Computed values

Compound & System & Theory & Remark & Log10 of the prefactor of the reaction from the adsorbed state in s⁻¹ (250 °C) & Log10 of the rate constant of the reaction from the adsorbed state in s⁻¹ (250 °C) \\
\hline
amorphous SiO$_2$ film surface with an areal OH density of 4.1/nm² & reaction [C2H3O2]* + HfCp2Me2 → Me* + [C2H3O2]Hf(C5H5)2Me (HfCp2Me2 = bis(cyclopentadienyl)dimethylhafnium) at a full inhibitor layer of acetic acid (bound by AcOH + OH* → C2H3O2* + H2O; 3.4 per nm²), less one molecule per cell,, 10 Pa gas pressure, 1.45 nm² cell & transition-state theory on r²SCAN+rVV10 & not checked against measurements; from a constrained structure, not a true saddle; one patch of a glass that a learned potential made; the slab has a lower form; the true top may be higher; with estimated vibrations & 12.2 & -4.7 \\